First-principles data

Calculations on the initial uptake of MoO2Cl2 after the inhibitor aniline (100 Pa; a layer with a one-molecule gap in each cell wherever it stays) on bare Mo(110) versus amorphous InGaZnO4 with 6.9 OH per nm² (precursor at 10 Pa) with transition-state theory on r²SCAN+rVV10 (no better than guessing on published processes) (remark: this method missed its lab check on sticking probabilities; first steps on ideal surfaces, not a film's selectivity; one patch of a glass that a learned potential made; the limits are for a further step that takes 1 s or no time; the slab has a lower form; this approach missed its lab check on selectivity; uptake on Mo(110) may be too high) yield a lower limit of log10 of the uptake rate on Mo(110) over that on InGaZnO4 (250 °C) of 1.8 and a upper limit of log10 of the uptake rate on Mo(110) over that on InGaZnO4 (250 °C) of 10.1.